Simulation summary

When the Cs2SnBr2I4(110) surface [Imm2] (6.6 Å thick) is calculated with HSE06@PBE, the electron affinity (EA) is 4.72 eV.
When the MgZnSe2(11-20) surface [P3m1] (6.1 Å thick) is calculated with LDA, the electron affinity (EA) is 3.78 eV.
When the In2Ga3PAs4(100) surface [I-4m2] (8.2 Å thick) is calculated with TPSS, the electron affinity (EA) is 3.88 eV.
We ran PBE+D3(BJ) on the (11-20) surface of InAlO3 [R3c] (10.3 Å film) and found that its electron affinity (EA) is 4.70 eV.
When the BiCuSeO(100) surface [P4/nmm] (4.0 Å thick) is calculated with PBE, the electron affinity (EA) is 3.48 eV.
When the (10-10) surface of wurtzite AlP [P63mc] (13.5 Å film) is calculated with LDA, the electron affinity (EA) is 4.06 eV.
When the In2Al3As5(11-20) surface [R3m] (8.3 Å thick) is calculated with r2SCAN, the electron affinity (EA) is 4.03 eV.
When the (100) surface of TiGeO4 [Cmmm] (9.6 Å film) is calculated with RPBE, the electron affinity (EA) is 6.15 eV.
When the LuN(001) surface [Fm-3m] (11.8 Å thick) is calculated with PBE+rVV10L, the electron affinity (EA) is 3.23 eV.
In experiments on In2O3 (Ia-3), the electron affinity is 4.5 eV. We ran HSE06@PBE on the (0001) surface of corundum-type In2O3 [R-3c] (9.7 Å film) and found that its electron affinity (EA) is 4.65 eV.
When a (11-20)-oriented film of InGaN2 (thickness ≈ 8 Å, indices referred to the ordered cell, As substituted for the outermost In) is calculated with PBE, the electron affinity (EA) is 3.91 eV.
When a two-dimensional (2D) nanosheet of 2H-WSSe [P63mc] (3-layer stack) is calculated with LDA (remark: doubtful), the electron affinity (EA) is 3.64 eV.
We ran rev-vdW-DF2 on the (110) surface of YAl2N3 [Cmc21] (5.0 Å film) and found that its electron affinity (EA) is 2.23 eV.
When a sheet of Mg2Cd2I5Cl3 is calculated with PBEsol, the electron affinity (EA) is 4.01 eV.
We ran LDA on a two-dimensional (2D) nanosheet of SnPtS4 [P2/m] (1L) and found that its electron affinity (EA) is 5.15 eV.
When the Cs2SnI6(111) surface [Fm-3m] (20.9 Å thick) is calculated with revPBE+D3(BJ), the electron affinity (EA) is 5.31 eV.